{"formula": "Cs₂Cu₂HfSe₄", "sg": "P4₂/mcm", "xc": "DFT (PBE)", "formation energy from the elements [eV/atom]": -0.99}